Simulation summary

MoSSe bilayer on the AbA BcB-to-AbA CaC sliding path, upper layer Se-Mo-S and lower layer S-Mo-Se (bottom to top), +2% in-plane biaxial strain, sites labeled bottom to top, uppercase for anions and lowercase for cations / r2SCAN+rVV10 (remark: this method missed its lab check) / width of a shear domain wall (Frenkel-Kontorova model): 3.97 nm
WSSe bilayer on the AbA BcB-to-AbA CaC sliding path, upper layer Se-W-S and lower layer S-W-Se (bottom to top), +4% in-plane biaxial strain, sites labeled bottom to top, uppercase for anions and lowercase for cations / rev-vdW-DF2 (remark: the same calculation in r2SCAN+rVV10 missed its lab check; sensitive to the choice of valence shells) / width of a shear domain wall (Frenkel-Kontorova model): 3.68 nm
bilayer α-In2Se3-type In2S3 with neither fourfold side at the interface, sliding from AbBcA BaCcB to AbBcA CbAaC stacking, +4% in-plane biaxial strain, sites labeled bottom to top, uppercase for anions and lowercase for cations / LDA (remark: the same calculation in r2SCAN+rVV10 missed its lab check) / width of a shear domain wall (Frenkel-Kontorova model): 2.65 nm
a bilayer of GaSe-type Ga2SeTe (Se-Ga-Ga-Te from the bottom) on GaSe-type Ga2SeTe (Te-Ga-Ga-Se from the bottom) sliding from AbbA BccB to AbbA CaaC stacking, sites lettered from the bottom, anions in capitals / r2SCAN+rVV10 (remark: this method missed its lab check) / width of a shear domain wall (Frenkel-Kontorova model): 4.03 nm
parallel-stacked MoSi2N4 bilayer on the sliding path from AbBcBbA BcCaCcB to AbBcBbA CaAbAaC stacking, under a normal load of 4 GPa, stacking sequence read from the bottom, uppercase = anion / rev-vdW-DF2 (remark: the same calculation in r2SCAN+rVV10 missed its lab check) / width of a shear domain wall (Frenkel-Kontorova model): 4.94 nm
bilayer GaS (parallel, AbbA BccB → AbbA CaaC sliding), -2% in-plane biaxial strain, sites labeled bottom to top, uppercase for anions and lowercase for cations / LDA (remark: the same calculation in r2SCAN+rVV10 missed its lab check) / width of a shear domain wall (Frenkel-Kontorova model): 4.67 nm